DFT results

Gadox (Gd₂O₂S), (11-20)-plane biaxial strain: +0.75% | PBEsol | strain normal to the (11-20) plane -0.621 %